Computed values

1. anti-CdI2-type Ti2O in P-3m1: r2SCAN+rVV10 mean atomic volume 12.1 Å³ per atom
2. AlCrLa$_{2}$O$_{6}$ in #123: r2SCAN+SOC (remark: not the ground state) maximum atom-resolved spin moment 2.732 μB, maximum absolute site-resolved orbital moment m$_{orb}$ 0.022 μB
3. Co$_{3}$FeMnNi$_{3}$ in #12, in the MnFePd$_{3}$Ni$_{3}$ lattice: DFT-PBEsol DOS near E$_{F}$ (about ±0.2 eV) 1.077 states/eV per atom, spin polarization near E$_{F}$ -60.63 %, arithmetic mean of the Voigt and Reuss shear moduli 56.96 GPa, VRH-averaged elastic modulus E 141.6 GPa, maximum atom-resolved spin moment 3.274 μB, Poisson's ratio (Voigt–Reuss–Hill average) 0.243
4. half-Heusler BiNiY, biaxial ε$_{∥}$ = +2%, (001) plane: optB88-vdW (remark: without LO-TO splitting) highest optical phonon frequency at Γ 173 1/cm
5. rocksalt SSn: RPA@r2SCAN (remark: doubtful: it includes the strain energy of another functional's geometry) ΔH$_{f}$ -0.48 eV atom⁻¹; vs measured: SSn (Pnma): formation enthalpy = -100 kJ/mol (298 K)
6. C$_{18}$H$_{15}$ClF$_{3}$NO in #1: r2SCAN+D3(BJ) mean atomic volume 10.0 Å³ per atom
7. Pd$_{3}$Rh$_{2}$ in #166: PET-OMat-S (machine-learned potential) (remark: without LO-TO splitting) highest optical phonon frequency at Γ 231 1/cm
8. Mg3Cd3S4Se2 in P3m1, +3% biaxial strain in the (0001) plane: DFT (r2SCAN) mean atomic volume 25.9 Å³ per atom
9. Au3Sb2 in Ibam: HSEsol DOS near E$_{F}$ (about ±0.2 eV) 0.341 states/eV per atom
10. Cu$_{2}$GeSSe$_{2}$ in #36: PET-MAD-S 1.6 (machine-learned potential) ΔH$_{f}$ -0.32 eV atom⁻¹
11. ordered Sr$_{0.5}$Ca$_{0.5}$NbO$_{3}$ in #123: DFT (r2SCAN) ΔH$_{f}$ -3.08 eV atom⁻¹
12. B$_{3}$Cr$_{5}$ in #140: HISS calculated E$_{g}$ 0.00 eV; vs measured: band gap = 0 eV (metallic, no gap)